{"compound": "titanium monosilicide", "space_group": "No. 65", "method": "LDA", "remark": "without LO-TO splitting", "highest optical phonon frequency at Γ [cm-1]": 375}